## KLiSnN2 in P-4m2, +0.5% biaxial strain in the (100) plane
DFT-PBEsol results
effective mass of electrons: 0.19 mₑ